Calculated properties

HSE run on o-HfO₂ in Pca2₁, Zr–Si complex (Zr_Hf–Si_Hf), charge +1, spin 1/2, about C1 symmetry, nucleus: Si with 6 O at 1.78 to 1.87 Å, part of the defect, 1.78 Å from the atom with the most spin (remark: the electron may be partly the host's own; the isotropic part lacks core polarization) finished: ²⁹Si principal hyperfine coupling constant (smallest in magnitude) = 31.1 MHz, ²⁹Si hyperfine parameter A2 (principal values ordered by magnitude) = 32.4 MHz, largest-magnitude principal component of A(²⁹Si) = 33.2 MHz
HSE run on Si, Cr–Sn complex (Crᵢ–Sn_Si), charge +1, spin 5/2, about C2v symmetry, nucleus: Si with 4 Si at 2.32 to 2.36 Å, 4.83 Å from the atom with the most spin, mean of 2 alike (remark: the isotropic part lacks core polarization) finished: ²⁹Si principal hyperfine coupling constant (smallest in magnitude) = -3.53 MHz, ²⁹Si hyperfine parameter A2 (principal values ordered by magnitude) = -3.55 MHz, largest-magnitude principal component of A(²⁹Si) = -4.31 MHz
HSE run on 4H-SiC in P6₃mc, pair made of a vanadium-for-Si substitution and an As-for-Si substitution, 4H polytype, charge 0, spin 1, on the hexagonal site of Si and the quasi-cubic site of Si, about Cs symmetry, nucleus: Si with 4 C at 1.85 to 1.91 Å, 3.01 Å from the atom with the most spin (remark: the isotropic part lacks core polarization) finished: ²⁹Si principal hyperfine coupling constant (smallest in magnitude) = -16.8 MHz, ²⁹Si hyperfine parameter A2 (principal values ordered by magnitude) = -17.2 MHz, largest-magnitude principal component of A(²⁹Si) = -20.0 MHz
HSE run on quartz (SiO₂) in P3₂21, Sn–Mg complex (Sn_Si–Mg_Si), charge -1, spin 1/2, about C1 symmetry, nucleus: Si with 4 O at 1.61 to 1.62 Å, 5.42 Å from the atom with the most spin (remark: HSE06, which gave the structure, may spread the hole too far; the isotropic part lacks core polarization) finished: ²⁹Si principal hyperfine coupling constant (smallest in magnitude) = 0.38 MHz, ²⁹Si hyperfine parameter A2 (principal values ordered by magnitude) = 0.95 MHz, largest-magnitude principal component of A(²⁹Si) = 1.03 MHz
HSE run on alpha-Al₂O₃ in R-3c, Si–N complex (Si_Al–N_O), charge -1, spin 1/2, about C1 symmetry, nucleus: Si with 1 N at 1.68 Å and 2 O at 1.76 to 1.77 Å, part of the defect and with the most spin (remark: this charge is never the stable one; the isotropic part lacks core polarization) finished: ²⁹Si principal hyperfine coupling constant (smallest in magnitude) = -2012 MHz, ²⁹Si hyperfine parameter A2 (principal values ordered by magnitude) = -2013 MHz, largest-magnitude principal component of A(²⁹Si) = -2187 MHz
HSE run on zinc-blende SiGe in F-43m, interstitial Cr, an ordered alloy, charge +1, spin 5/2, about Td symmetry, nucleus: Si with 4 Ge at 2.39 to 2.47 Å and 1 Cr at 2.51 Å, 2.51 Å from the atom with the most spin, mean of 4 alike (remark: the isotropic part lacks core polarization) finished: ²⁹Si principal hyperfine coupling constant (smallest in magnitude) = 8.45 MHz, ²⁹Si hyperfine parameter A2 (principal values ordered by magnitude) = 8.45 MHz, largest-magnitude principal component of A(²⁹Si) = 9.70 MHz